Calculated properties

Calculations on ZnZrO₃ (zinc zirconate) (#161) with HSE06@PBE yield a calculated lowest direct band-gap energy E_dir of 5.593 eV. With AM05, we obtain for Al₃As₂Sb (#119) a V/N of 25.0 Å³ per atom. With LDA+SOC, we obtain for RuCu₃ (#123) a density of states within about 0.2 eV of the Fermi energy of 0.795 states/eV per atom and an average Fermi velocity of 4.202 10⁵ m/s. With PBE, we obtain for SnSi3C2Ge2 (P3m1) an a of 3.179 Å, a cell length c of 14.75 Å, a ρ_calc of 4.787 g/cm^3 and a mean nearest-neighbor separation of 2.194 Å.